{"compound": "C7H11NO7", "space_group": "#4", "method": "r2SCAN+rVV10", "shear modulus μ [GPa]": 8.3, "Young's modulus E [GPa]": 21.8, "lateral contraction ratio ν": 0.32, "D_calc [g/cm3]": 1.69, "bulk modulus B [GPa]": 17.9, "Ranganathan–Ostoja-Starzewski anisotropy index": 2.6}
{"compound": "FeIn(BO3)2", "space_group": "#148", "method": "r2SCAN+U", "shear modulus μ [GPa]": 88.5, "Young's modulus E [GPa]": 229, "lateral contraction ratio ν": 0.29, "D_calc [g/cm3]": 4.91, "bulk modulus B [GPa]": 178, "Ranganathan–Ostoja-Starzewski anisotropy index": 0.61}
{"compound": "Rh6Al2B", "space_group": "#225", "method": "DFT-r2SCAN", "shear modulus μ [GPa]": 103, "Young's modulus E [GPa]": 269, "lateral contraction ratio ν": 0.31, "D_calc [g/cm3]": 9.53, "bulk modulus B [GPa]": 236, "Ranganathan–Ostoja-Starzewski anisotropy index": 0.24}
{"compound": "MgRh3C", "space_group": "#221", "method": "DFT-r2SCAN", "shear modulus μ [GPa]": 103, "Young's modulus E [GPa]": 268, "lateral contraction ratio ν": 0.30, "D_calc [g/cm3]": 8.72, "bulk modulus B [GPa]": 218, "Ranganathan–Ostoja-Starzewski anisotropy index": 0.31}